With r²SCAN+rVV10, we obtain for the reaction O-[C5H10F3Si]* + Ru(EtCp)2 → O-Ru(EtCp)* + [C5H10F3Si]EtCp (Ru(EtCp)2 = bis(ethylcyclopentadienyl)ruthenium) at a full inhibitor layer of (dimethylamino)dimethyl(3,3,3-trifluoropropyl)silane (bound by SiMe2(C2H4CF3)(NMe2) + H* → SiC5H10F3* + C2H7N; 2.1 per nm²), less one molecule per cell, on amorphous SiO2 with 4.1 OH per 100 Å² of surface (surface cell area 1.45 nm²) (remark: not checked against measurements; one patch of a glass that a learned potential made; the slab has a lower form) an energy of the adsorbed products relative to the separated reactants of 2.00 eV.

With r²SCAN+rVV10, we obtain for the reaction HfCl4 → HfCl3* + Cl* at a full inhibitor layer of 1-hexene (bound by BuCHCH2 → C6H11* + ½ H2; 4.4 per nm²), less one molecule per cell, on clean Ru(0001) surface (surface cell area 1.57 nm²) (remark: not checked against measurements; the inhibitors move aside, over an unknown barrier) an energy of the adsorbed products relative to the separated reactants of -1.36 eV.

With optB88-vdW//r²SCAN+rVV10, we obtain for the reaction Hf(NMe2)4 → C8H23HfN4* + H* (by C-H scission; Hf(NMe2)4 = tetrakis(dimethylamido)hafnium) at a full inhibitor layer of imidazole (bound by imidazole → C3H3N2* + ½ H2; 6.1 per nm²), less one molecule per cell, on clean W(110) surface (surface cell area 1.48 nm²) (remark: not checked against measurements; a product has no bond to the surface, and might desorb; the inhibitors move aside, over an unknown barrier) an energy of the adsorbed products relative to the separated reactants of -0.29 eV.

Calculations on the reaction [C3H7O]* + Hf(NMe2)4 → NMe2* + [C3H7O]Hf(NMe2)3 (Hf(NMe2)4 = tetrakis(dimethylamido)hafnium) at a full inhibitor layer of isopropanol (bound by iPrOH → C3H7O* + ½ H2; 3.4 per nm²), less one molecule per cell, on clean Cu(111) surface (surface cell area 1.48 nm²) with r²SCAN+rVV10 (remark: not checked against measurements) yield an energy of the adsorbed products relative to the separated reactants of -0.99 eV and a reaction energy to the fully separated products, referenced to the separated reactants of 0.14 eV.

Calculations on the reaction MoO2Cl2 → MoO2Cl* + Cl* at a full inhibitor layer of octylphosphonic acid (bound by OctPO3H2 → PC8H18O3* + ½ H2; 5.0 per nm²), less one molecule per cell, on clean TiN(100) (surface cell area 1.78 nm²) with r²SCAN+rVV10 (remark: not checked against measurements; its electronic state is in doubt) yield an energy of the adsorbed products relative to the separated reactants of -0.13 eV.

Calculations on the reaction Ru(C6H6)(chd·H)* + H2 → Ru(chd·H)(H2)* + C6H6 (with the co-reactant's H-H bond parted) on amorphous HfO2 with 6.7 OH per nm², carrying the product of O-H* + Ru(C6H6)(chd) → O-Ru(C6H6)(chd·H)* (1.19 nm² cell) with rev-vdW-DF2//r²SCAN+rVV10 (remark: not checked against measurements; a structure isn't fully relaxed; one patch of a glass that a learned potential made) yield an energy of the adsorbed products relative to the separated reactants of -0.37 eV, a reaction energy to the fully separated products, referenced to the separated reactants of 0.28 eV and a desorption energy of the gaseous by-product of 0.65 eV.

With RPBE//r²SCAN+rVV10, we obtain for the reaction C4H7O* + H2 → C4H8O + H* at a full inhibitor layer of butanoic acid (bound by nPrCOOH → C4H7O* + O* + ½ H2; 3.9 per nm²) on clean Mo(110) surface (surface cell area 1.54 nm²) (remark: r2SCAN+rVV10 missed its lab check on layers' densities and losses) an energy of the adsorbed products relative to the separated reactants of -0.12 eV, a reaction energy to the fully separated products, referenced to the separated reactants of -0.16 eV, a ΔE_rxn (separated reactants → separated products, surface annealed) of -0.35 eV and a desorption energy of the gaseous by-product of -0.04 eV.

Calculations on the reaction O-H* + Hf(NMe2)4 → O-Hf(NMe2)3* + HNMe2 (Hf(NMe2)4 = tetrakis(dimethylamido)hafnium) at a full inhibitor layer of pyridine (bound by pyridine → C5H4N* + H*; 2.0 per nm²) on Mo native oxide, modeled as a-MoO3 with 4.1 OH/nm² (surface cell area 1.46 nm²) with HSE06-D3(BJ)//r²SCAN+rVV10 (remark: not checked against measurements; a structure isn't fully relaxed; its electronic state is in doubt; one patch of a glass that a learned potential made) yield an energy of the adsorbed products relative to the separated reactants of -1.72 eV.

With r²SCAN+rVV10, we obtain for the reaction GeCl4 → GeCl3* + Cl* (with one of the surface's OH pulled off it and onto the Ge, so that the unit has no bond to the surface) on amorphous Al2O3 with 7.2 OH per 100 Å² of surface (surface cell area 1.11 nm²) (remark: not checked against measurements; a product has no bond to the surface, and might desorb; one patch of a glass that a learned potential made; the slab has a lower form) an energy of the adsorbed products relative to the separated reactants of -1.12 eV.

With r²SCAN+rVV10, we obtain for the reaction O-H* + HfCp(OMe)3 → O-Hf(C5H5)(OMe)2* + MeOH (HfCp(OMe)3 = (cyclopentadienyl)trimethoxohafnium) on model Ru native oxide: disordered RuO2 overlayer on Ru(0001), 3.8 OH per nm² (surface cell area 1.57 nm²) (remark: not checked against measurements; a structure isn't fully relaxed; one patch of a glass that a learned potential made; the path is probably at a poor site) an energy of the adsorbed products relative to the separated reactants of -1.71 eV and a desorption energy of the gaseous by-product of 0.98 eV.

Calculations on the reaction N-H* + Al(iBu)3 → N-Al(iBu)2* + isobutane (Al(iBu)3 = triisobutylaluminium) on amorphous Si3N4 film surface with NH2 and NH site densities of 4.3 and 4.3 nm⁻², respectively (surface cell area 2.33 nm²) with ωB97M-V//r²SCAN+rVV10 (remark: not checked against measurements; its edge-sharing tetrahedra may be unusually reactive; one patch of a glass that a learned potential made; the slab has a lower form) yield an energy of the adsorbed products relative to the separated reactants of -2.97 eV, a reaction energy to the fully separated products, referenced to the separated reactants of -2.50 eV, a ΔE_rxn (separated reactants → separated products, surface annealed) of -2.63 eV and a desorption energy of the gaseous by-product of 0.47 eV.

Calculations on the reaction N-H* + MoO2Cl2 → N-MoO2Cl* + HCl at a full inhibitor layer of butanethiol (bound by BuSH + NH2* → C4H9S* + NH3; 3.4 per nm²), less one molecule per cell, on Si(100)-(2×1) surface with one NH2 and one H per dimer and all NH2 groups aligned on one side of the row (surface cell area 1.18 nm²) with r²SCAN+rVV10 (remark: not checked against measurements) yield an energy of the adsorbed products relative to the separated reactants of 0.04 eV and a reaction energy to the fully separated products, referenced to the separated reactants of 0.32 eV.